Computed values

formula; space group; system; theory; remark; energy of substitution [eV]
Al1 As4 Ga1 In2; R3m; Si_Al, 1 in 4; SevenNet-l3i5 (machine-learned potential); -; 1.25
wurtz-stannite Ag2ZnSiS4; -; Ge_Si, 1 in 4; DFT-LDA; doubtful: it includes the strain energy of another functional's geometry; 0.97
N4 Y1 Zr4; I4/m; P_N, 1 in 16; GGA-PBEsol; -; 2.53
GeSbTe3; -; Pb substituting for Sb in a sheet, 1 in 8; MACE-MPA-0 (machine-learned potential); -; -0.04